Calculated properties

BaGa2Ge2(100) surface (Cmcm), film thickness 8.8 Å by GGA-PBEsol → computed electronic band gap 0.00 eV
RbK7H2Cl2Br4 (Cm) by r²SCAN → energy of mixing ΔE_mix (reference states: K4HClBr2 and Rb4HClBr2, both in space group P2/m) 3.379 meV/atom
ScInGaCrO6 (R3) by HSE → total magnetic moment per atom 0.30 Bohr magnetons per atom
Sr4Fe4O11 (Cmmm), selenium replacing oxygen (Se_O) (site 2 of 3), 1/22 substitution by r²SCAN (remark: not the ground state) → DOS within ~0.4 eV of EF 0.194 states/eV per atom, spin polarisation in the vicinity of the Fermi level -41.70 %, total spin moment ms of the cell 35.01 μ_B, largest local spin magnetic moment μ_spin 3.833 μ_B